* Cu2O(100) with 5.6 bridging OH per nm² (a model of copper's native oxide), carrying the product of O-H* + RuO4 → O-RuO3(OH)*, reaction RuO3(OH)* + H2 → RuHO2(OH)2*, 1.43 nm² cell: r2SCAN+rVV10 (remark: the precursor's own reaction is doubtful) Bader charge of the reacting Ru atom at the transition state 2.00 e, Bader charge of the reacting O atom at the transition state -0.98 e
* gas-phase ion-pair formation e⁻ + CuCl(PMe3) → CuCl⁻ + PMe3⁺ + e⁻: ωB97M-V//ωB97X-D3(BJ) (remark: not checked against measurements) thermochemical threshold energy at 0 K 8.70 eV